## excess W atom in non-crystalline Ta₃N₅, charge q = +4, E_F − E_VBM = E_g/2, mean of the per-cell minimum-energy sites
r2SCAN+rVV10 on r2SCAN geometries results
remark: not checked against measurements; a learned potential made the glass; charge or spin leaves the guest in some cells; the glass settled further in some cells; an electronic state is unsure
solution energy relative to bulk W: -3.78 eV
insertion energy relative to an isolated W atom: -12.13 eV